C2H10N2O5 in P21212, +1.6% biaxial strain in the (100) plane by SevenNet-0+D3(BJ) (machine-learned potential) → elastic strain energy 0.764 meV/atom, average in-plane normal stress (+ tensile, − compressive) 0.927 GPa
LN-type ZnTiO3, +3.6% uniaxial strain along [0001], other dimensions held by DFT-r2SCAN → elastic strain energy 10.09 meV/atom, uniaxial stress (tension positive) 8.860 GPa